β-Si3N4 (P63/m), interstitial Mg by HSE06 (remark: a lower state may be missing; this method missed its lab check on levels) → ZPL position for hole capture by a center of charge +1 4.17 eV, Franck-Condon shift d_FC for capture of a hole by a center of charge +1 0.82 eV, average phonon energy ⟨ħω⟩ for hole trapping at a defect of charge +1 75 meV, lower limit on the Huang–Rhys factor for hole capture by a center of charge +1 10.9, classical NMP hole-capture barrier (initial charge state +1) 3.46 eV, E_em (radiative h⁺ capture, initial charge +1) 3.36 eV
trigonal LiNbO₃, Mo(Nb) by DD-RSH-CAM (remark: a charge may not be stable) → ZPL position for hole capture by a center of charge 0 4.04 eV, Franck-Condon shift d_FC for capture of a hole by a center of charge 0 1.24 eV, average phonon energy ⟨ħω⟩ for hole trapping at a defect of charge 0 85 meV, lower limit on the Huang–Rhys factor for hole capture by a center of charge 0 14.6, classical NMP hole-capture barrier (initial charge state 0) 1.57 eV, E_em (radiative h⁺ capture, initial charge 0) 2.80 eV
diamond cubic Si (Fd-3m), interstitial Fe by r²SCAN with HSE06 band edges (remark: a lower state may be missing) → no-phonon line energy for electron trapping by the defect in charge state +1 0.73 eV, reorganization energy for electron capture by the q = +1 defect 0.09 eV, avg. phonon energy (e⁻ capture at q = +1) 37 meV, lower-bound estimate of the Huang–Rhys parameter S for electron trapping in charge state +1 2.6, classical electron capture barrier ΔE_b (initial charge +1) 1.07 eV, emission linewidth at 300 K for electron capture by the +1 charge state 0.18 eV
rhombohedral MoS₂, H(S), at the 3a Wyckoff position with 3 Mo nearest neighbours, average distance 2.40 Å by DD-RSH-CAM (remark: this method missed its lab check on levels) → no-phonon line energy for electron trapping by the defect in charge state 0 0.78 eV, reorganization energy for electron capture by the q = 0 defect 0.09 eV, avg. phonon energy (e⁻ capture at q = 0) 42 meV, lower-bound estimate of the Huang–Rhys parameter S for electron trapping in charge state 0 2.1, classical electron capture barrier ΔE_b (initial charge 0) 1.38 eV, emission peak energy for radiative electron capture in charge state 0 0.70 eV
zinc-blende AlP (F4̄3m), Ti(Al) by r²SCAN with HSE06 band edges (remark: this method missed its lab check on levels) → ZPL position for hole capture by a center of charge 0 1.32 eV, Franck-Condon shift d_FC for capture of a hole by a center of charge 0 0.17 eV, average phonon energy ⟨ħω⟩ for hole trapping at a defect of charge 0 47 meV, lower limit on the Huang–Rhys factor for hole capture by a center of charge 0 3.7, classical NMP hole-capture barrier (initial charge state 0) 1.91 eV, free-to-bound emission linewidth at 300 K (hole capture in charge state 0) 0.25 eV
GaAl7N8 (Cm), Zn on Al's site, an ordered alloy, on the 2a site with 4 N neighbours at a mean 1.90 Å by HSE06 (remark: not checked against measurements) → no-phonon line energy for electron trapping by the defect in charge state 0 4.41 eV, reorganization energy for electron capture by the q = 0 defect 0.56 eV, avg. phonon energy (e⁻ capture at q = 0) 76 meV, lower-bound estimate of the Huang–Rhys parameter S for electron trapping in charge state 0 7.4, classical electron capture barrier ΔE_b (initial charge 0) 6.64 eV, emission peak energy for radiative electron capture in charge state 0 3.85 eV
zinc-blende BN, Ru(B) by r²SCAN with HSE06 band edges → ZPL position for hole capture by a center of charge 0 3.53 eV, Franck-Condon shift d_FC for capture of a hole by a center of charge 0 0.61 eV, average phonon energy ⟨ħω⟩ for hole trapping at a defect of charge 0 112 meV, lower limit on the Huang–Rhys factor for hole capture by a center of charge 0 5.5, classical NMP hole-capture barrier (initial charge state 0) 3.48 eV, free-to-bound emission linewidth at 300 K (hole capture in charge state 0) 0.62 eV
cubic Y₂O₃, Auᵢ by r²SCAN with HSE06 band edges (remark: a lower state may be missing; the carriers may be the host's own; an unsure finite-size correction) → no-phonon line energy for electron trapping by the defect in charge state +3 4.46 eV, reorganization energy for electron capture by the q = +3 defect 1.42 eV, avg. phonon energy (e⁻ capture at q = +3) 64 meV, lower-bound estimate of the Huang–Rhys parameter S for electron trapping in charge state +3 22.3, classical electron capture barrier ΔE_b (initial charge +3) 1.61 eV, emission linewidth at 300 K for electron capture by the +3 charge state 0.77 eV
alpha-AlF₃, Zn(Al) by HSE06 (remark: a lower state may be missing; not checked against measurements) → no-phonon line energy for electron trapping by the defect in charge state 0 8.72 eV, reorganization energy for electron capture by the q = 0 defect 1.39 eV, avg. phonon energy (e⁻ capture at q = 0) 81 meV, lower-bound estimate of the Huang–Rhys parameter S for electron trapping in charge state 0 17.2, classical electron capture barrier ΔE_b (initial charge 0) 9.69 eV, emission peak energy for radiative electron capture in charge state 0 7.33 eV
ordered Hf₀.₅Zr₀.₅O₂ (P1̄), Cu(Zr), chemically ordered alloy by HSE06 (remark: this method missed its lab check on levels) → no-phonon line energy for electron trapping by the defect in charge state -1 4.02 eV, reorganization energy for electron capture by the q = -1 defect 1.15 eV, avg. phonon energy (e⁻ capture at q = -1) 58 meV, classical electron capture barrier ΔE_b (initial charge -1) 1.78 eV, emission peak energy for radiative electron capture in charge state -1 2.87 eV, emission linewidth at 300 K for electron capture by the -1 charge state 0.68 eV
ordered Sc₀.₁₂₅Al₀.₈₇₅N (Cm), Ru(Sc), chemically ordered alloy by DD-RSH-CAM → ZPL position for hole capture by a center of charge 0 3.50 eV, Franck-Condon shift d_FC for capture of a hole by a center of charge 0 0.79 eV, average phonon energy ⟨ħω⟩ for hole trapping at a defect of charge 0 83 meV, lower limit on the Huang–Rhys factor for hole capture by a center of charge 0 9.5, classical NMP hole-capture barrier (initial charge state 0) 2.33 eV, E_em (radiative h⁺ capture, initial charge 0) 2.71 eV
rhombohedral BaTiO3 (R3m), interstitial Cu by HSE06 (remark: a lower state may be missing; this method missed its lab check on levels) → ZPL position for hole capture by a center of charge +1 2.68 eV, Franck-Condon shift d_FC for capture of a hole by a center of charge +1 1.43 eV, average phonon energy ⟨ħω⟩ for hole trapping at a defect of charge +1 59 meV, lower limit on the Huang–Rhys factor for hole capture by a center of charge +1 24.0, classical NMP hole-capture barrier (initial charge state +1) 0.27 eV, E_em (radiative h⁺ capture, initial charge +1) 1.25 eV